Calculated properties

r2SCAN gives monoclinic AuInP<sub>2</sub> (space group No. 12) a lightness in the CIE L*a*b* color space of 77, a CIELAB a* of 0.00, a CIELAB b* of 6 and a CIELAB chroma C* of 6. r2SCAN predicts that Mn2Co4Zn3 (space group P-3m1) has a lightness in the CIE L*a*b* color space of 75, a CIELAB a* of -1, a CIELAB b* of -3 and a CIELAB chroma C* of 3.